We ran mBEEF on RhNiKCl6 in P312 and found that its largest atomic spin magnetic moment is 1.591 μ_B.
When the CrRbSe2 (11-20) surface in R-3m (5.7 Å film) is calculated with HSE06, the largest atomic spin magnetic moment is 3.485 μ_B.
We ran r2SCAN on the (11-20) surface of hexagonal perovskite RbCoCl3 in P63/mmc (13.8 Å film) and found that its largest atomic spin magnetic moment is 2.627 μ_B.
When VNb3S6 in P6_322 is calculated with HSE06, the largest atomic spin magnetic moment is 1.876 μ_B.